According to HSE06, sulfur on the oxygen site (next to 3 Li and 3 Nb) in trilithium niobate (Li3NbO4) [I-43m, no. 217] (1-in-16 replacement) has a theoretical widest band gap in the vicinity of the Fermi level of 4.556 eV and a theoretical occupied-unoccupied gap of 4.556 eV.

According to HSE06, cadmium on the chromium site in Cr3Cu2S8Ta [R-3m, no. 166] (1-in-6 replacement) (remark: not the ground state; doubtful: it includes the strain energy of another functional's geometry) has a substitution energy of 2.67 eV.

At the r2SCAN level, the (0001) face of Fe3Mn [P6_3/mmc, no. 194] (9.7 Å thick layer) shows a WF of 4.68 eV.

At the HSE06 level, Ge substituting for O in HfSiO4 [I41/amd] (1 in 24) (remark: doubtful) shows a theoretical widest band gap in the vicinity of the Fermi level of 2.292 eV. In experiments on undoped HfSiO4 (amorphous), the band gap is 6.0 eV.

According to HISS, the (100) surface of In3BiTe4 [I4/mmm] (9.4 Å film) has a WF of 4.48 eV.

At the r2SCAN level, cubic pyrochlore calcium pyrotantalate shows a theoretical widest band gap in the vicinity of the Fermi level of 2.704 eV and a theoretical occupied-unoccupied gap of 2.704 eV.

At the r2SCAN level, cadmium on the palladium site in A15 PdTi3 (1-in-8 replacement) shows a N(E) within ~0.4 eV of EF of 1.225 states/eV per atom.

According to rVV10, V4Se7S [P3m1] has a net magnetization of 0.32 Bohr magnetons per atom.

According to rVV10, a neutral Al vacancy in AlSbSe4 [C2/m] (36-atom cell) (remark: doubtful: it relaxed to a cell whose proportions differ from the given one's by over 8%) has a N(E) within ~0.4 eV of EF of 0.513 states/eV per atom.

According to LDA, the neutral oxygen interstitial in Au3Pt12V [P4/mmm, no. 123] (32-atom cell, chemical potentials of the pure elements) (remark: doubtful: it includes the strain energy of another functional's geometry) has an E_form of 2.06 eV.

According to HSE06, the (001) face of NbO4V [P2/c, no. 13] (5.0 Å thick layer) has an electron affinity χ of 3.94 eV.

At the r2SCAN level, the (001) face of Co2IrW [Cmcm, no. 63] (8.3 Å thick layer) shows a WF of 5.11 eV.

According to r2SCAN+D3(BJ), P3S6Sb [Pmc2_1, no. 26] has a hole conductivity effective mass (directional harmonic mean) of 1.814 m_e.

According to HSE06, Ir substituting for Zr in AlB2-type ZrB2 [P6/mmm] (1 in 8) (remark: doubtful: it includes the strain energy of another functional's geometry) has a substitution energy of 5.30 eV.

According to r2SCAN+SOC, the (110) surface of B2 VRu [Pm-3m] (8.4 Å film) has a WF of 4.69 eV.

At the LDA level, a nanosheet of PtSe6Sn2 [R-3, no. 148] (layer number N = 1) shows a cleaving energy of 0.23 J/m2.